Within DFT (r2SCAN), a (0 2 1)-oriented Al4 Mo1 surface (space group Cm) (Al-terminated, with Al and MoAl2 beneath) is found to have a work function Φ of 4.34 eV.

Within DFT (r2SCAN), a (1 0 0)-oriented B1 Rh6 Ti2 surface (space group Fm-3m) (Rh4B-terminated, with Ti2Rh2 beneath) is found to have a work function Φ of 5.03 eV.

The (001) surface of BaBi2 (space group P21/m) (ending in half a plane of Ba over Bi) was studied in r2SCAN+rVV10, where its work function Φ equals 2.36 eV.

Within DFT (r2SCAN), a (1 0 0)-oriented B2 ScCu surface (Cu-terminated, with Sc beneath) is found to have a work function Φ of 4.27 eV.

Within DFT (r2SCAN), a (1 1 0)-oriented Al1 Ca2 Pt2 Zn1 surface (space group Ibam) (terminated by half a layer of Pt, with Ca beneath) is found to have a work function Φ of 3.26 eV.

The (100) surface of Sr2Pd2Al (space group Fdd2) (ending in half a plane of Al over Sr) was studied in DFT (r2SCAN), where its work function Φ equals 2.85 eV.

Within DFT (r2SCAN), a (10-14)-oriented K1 S2 Yb1 surface (space group R-3m) (S-terminated, with KYb beneath) is found to have a work function Φ of 4.77 eV.

a (0 0 1)-oriented Al3 Ti1 surface (space group I4/mmm) (terminated by 2 Al, with TiAl, 2 Al and TiAl beneath) was studied in DFT (r2SCAN), where its work function Φ equals 4.23 eV.

The (001) surface of CdIn2SnAs4 (space group I-42m) (ending in CdSn over 2 As) was studied in r2SCAN+rVV10, where its work function Φ equals 4.31 eV.

a (0 0 1)-oriented Cu2 Si2 Y1 surface (space group I4/mmm) (terminated by half a layer of Y, with Si beneath) was studied in DFT (r2SCAN), where its work function Φ equals 3.14 eV.

Within DFT (r2SCAN), a (0 1 -1)-oriented Mo1 O4 W1 surface (space group P-1) (terminated by 2 O, with WMo beneath) is found to have a work function Φ of 4.06 eV.

Within DFT (r2SCAN), the (110) surface of A15 Ta3Au (space group Pm-3n) (ending in half a plane of Au over Ta) is found to have a work function Φ of 4.44 eV.

Within DFT (r2SCAN), a (0 0 1)-oriented O8 Ta3 V1 surface (space group Cm) (terminated by 2 O, with TaVO beneath) is found to have a work function Φ of 3.73 eV.

a (1 0 0)-oriented P1 Sn1 Sr1 surface (space group P4/nmm) (P1 Sn1 Sr1-terminated, with P1 Sn1 Sr1 beneath) was studied in r2SCAN+rVV10, where its work function Φ equals 3.56 eV.

a (0 1 1)-oriented Co1 Cr1 Fe1 Ge1 surface (space group Imm2) (Co-terminated, with Cr beneath) was studied in DFT (r2SCAN), where its work function Φ equals 4.40 eV.

Within DFT (r2SCAN), a (1 1 0)-oriented Al6 Ru1 surface (space group Cmcm) (Al-terminated, with 2 Al beneath) is found to have a work function Φ of 4.53 eV.

a (1 1 1)-oriented sulvanite-type Cu3VTe4 surface (space group P-43m) (V-terminated, with 4 Te beneath) was studied in r2SCAN+rVV10, where its work function Φ equals 4.45 eV.

Within DFT (r2SCAN), a (01-12)-oriented Co4 Si3 Zn1 surface (space group R3) (Zn-terminated, with Si beneath) is found to have a work function Φ of 4.34 eV.

Within DFT (r2SCAN), a (0 0 1)-oriented Cr2 Ge2 Th1 surface (space group I4/mmm) (terminated by half a layer of Th, with Ge beneath) is found to have a work function Φ of 2.90 eV.

a (10-10)-oriented Al5 Ir2 surface (space group P6_3/mmc) (terminated by 2 Al, with Al beneath) was studied in DFT (r2SCAN), where its work function Φ equals 4.03 eV.

Within DFT (r2SCAN), a (1 0 1)-oriented Al2 Cu2 Ni2 Ti1 Zr1 surface (space group P-4m2) (terminated by half a layer of Cu, with Cu and 2 Al beneath) is found to have a work function Φ of 3.95 eV.

a (1 0 1)-oriented Al1 Ga3 Pt4 Sr2 surface (space group P-4m2) (PtGa-terminated, with PtGa and PtGa beneath) was studied in DFT (r2SCAN), where its work function Φ equals 4.62 eV.

Within DFT (r2SCAN), the (103) surface of ScNiCuSi2 (space group I-4m2) (ending in Cu over Si) is found to have a work function Φ of 4.32 eV.

Within DFT (r2SCAN), a (1 0 1)-oriented O1 Sc1 surface (space group Pmmn) (terminated by 2 O, with O beneath) is found to have a work function Φ of 3.22 eV.

Within DFT (r2SCAN), a (0 0 1)-oriented Ge1 Ni2 Si1 surface (space group Pmn2_1) (Si-terminated, with Ni beneath) is found to have a work function Φ of 4.52 eV.

a (10-10)-oriented Ga1 Sn1 Sr1 surface (space group P6_3/mmc) (terminated by 0.5 Sr (out of 2 Sr), with Ga (out of GaSn), Sn (out of GaSn), 1.5 Sr (out of 2 Sr) and GaSn beneath) was studied in DFT (r2SCAN), where its work function Φ equals 3.03 eV.

Within DFT (r2SCAN), a (0 0 1)-oriented Cr5 S8 surface (space group C2/m) (terminated by 2 S, with 3 Cr beneath) is found to have a work function Φ of 5.63 eV.

Within DFT (r2SCAN), a (1 1 0)-oriented Rh1 V1 surface (space group Cmmm) (Rh-terminated, with V beneath) is found to have a work function Φ of 4.76 eV.

a (1 0 2)-oriented Ge3 Sr1 Zn4 surface (space group P4/mmm) (Zn-terminated, with Ge beneath) was studied in DFT (r2SCAN), where its work function Φ equals 4.05 eV.

Within DFT (r2SCAN), a (0 0 1)-oriented Ge1 In1 Mg2 Sr1 surface (space group I4mm) (terminated by half a layer of Sr, with In beneath) is found to have a work function Φ of 3.05 eV.

Within DFT (r2SCAN), a (1 0 0)-oriented Au1 Ti1 surface (space group P4/mmm) (Ti-terminated, with Au beneath) is found to have a work function Φ of 3.48 eV.

Within DFT (r2SCAN), the (010) surface of Ho3CrB7 (space group Cmcm) (ending in 2 B over 2 Ho) is found to have a work function Φ of 3.56 eV.